Simulation summary

Formula	Symmetry	System	Method	Work function φ [eV]
Pr2ErSi2	P4/mbm	(111) surface	DFT (r2SCAN)	3.6